First-principles data

According to DFT (LDA), BaTa2S6 [P-31m] has a mean electron effective mass of 0.41 electron masses.
At the DFT-r2SCAN level, KBC [P63/mmc, no. 194] shows a mean electron effective mass of 0.30 electron masses.
At the rSCAN level, HgSb2Te2Cl2 [C2/m, no. 12] shows a mean electron effective mass of 0.17 electron masses.
At the r2SCAN+SOC level, CsNdO2 (cesium neodymium oxide) [R-3m, no. 166] shows a mean electron effective mass of 0.54 electron masses.
At the rVV10 level, Sb3ScSe2S2Te2 [Cm] shows a mean electron effective mass of 0.22 electron masses.
According to r2SCAN+D3(BJ), MgSc2SiO6 [R-3] has a mean electron effective mass of 1.89 electron masses.
At the WC level, NaMgSb [F-43m] shows a mean electron effective mass of 0.09 electron masses.
According to DFT-PBEsol, Cu2B2STeSe2 [C2, no. 5] has a mean electron effective mass of 0.36 electron masses.
At the DFT-r2SCAN level, Zn2AsBr [I-42d, no. 122] shows a mean electron effective mass of 0.14 electron masses.
According to DFT (LDA), GaGeP [P3m1, no. 156] has a mean electron effective mass of 0.16 electron masses.
According to DFT-PBEsol, AgKH2 (silver potassium hydride) [R3m, no. 160] has a mean electron effective mass of 0.40 electron masses.
According to LMBJ, Al4AsP3 [Pmm2, no. 25] has a mean electron effective mass of 0.35 electron masses.
According to DFT-PBEsol, BaCd2F6 [Immm] has a mean electron effective mass of 0.46 electron masses.
According to DFT-PBEsol, LuLaSi2O7 [C2, no. 5] has a mean electron effective mass of 0.52 electron masses.
At the DFT-r2SCAN level, MgPbSe2 (magnesium lead selenide) [Pmn21, no. 31] shows a mean electron effective mass of 0.48 electron masses.
According to DFT-r2SCAN, Cd4SSeTe2 [Amm2] has a mean electron effective mass of 0.10 electron masses.
According to DFT-r2SCAN, BaMg3O4 (barium magnesium oxide) [Pm-3m, no. 221] has a mean electron effective mass of 0.27 electron masses.
At the r2SCAN+D3(BJ) level, Ca2CdBr6 [C2/m] shows a mean electron effective mass of 0.43 electron masses.
According to DFT-r2SCAN, Ba4Tl3InBi3As [Cm] has a mean electron effective mass of 0.48 electron masses.
According to mTASK, Rb2GeCl2Br4 [C2/m, no. 12] has a mean electron effective mass of 0.62 electron masses.
According to rMS-RPBEl, MgGeN2 [P3m1] (remark: doubtful: the gap is so narrow that the bands may be inverted) has a mean electron effective mass of 0.11 electron masses.
According to rMGGAC, SnGeSi4 [P3m1, no. 156] has a mean electron effective mass of 0.28 electron masses.
According to r2SCAN+SOC, Li2InScSe3S [P1] has a mean electron effective mass of 0.80 electron masses.
According to DFT-PBEsol, Cu4Na2K2Te3Se [Cm, no. 8] (remark: doubtful: the gap is so narrow that the bands may be inverted) has a mean electron effective mass of 0.07 electron masses.
According to DFT-r2SCAN, K2AcLaTe4 (potassium actinium lanthanum telluride) [P2/m, no. 10] (remark: doubtful) has a mean electron effective mass of 0.57 electron masses.
According to DFT-PBEsol, Rb2CdZnF6 [Fm-3m] has a mean electron effective mass of 0.42 electron masses.
At the DFT-r2SCAN level, CsRb2Au3Sb2 [R-3m] shows a mean electron effective mass of 0.34 electron masses.
According to DFT-r2SCAN, BaCaZnTe3 (barium calcium zinc telluride) [Cmcm, no. 63] has a mean electron effective mass of 0.37 electron masses.
At the DFT-r2SCAN level, Cs4KCuO2Se [P4/mmm] shows a mean electron effective mass of 0.52 electron masses.
According to PBEsol+U, MgCa2AsClI2 [Pm, no. 6] has a mean electron effective mass of 0.33 electron masses.
According to AM05, AlGa3SbAs3 [Pmm2, no. 25] (remark: doubtful: the gap is so narrow that the bands may be inverted) has a mean electron effective mass of 0.03 electron masses.
According to DFT-r2SCAN, AgPN2 [I-42d, no. 122] has a mean electron effective mass of 0.47 electron masses.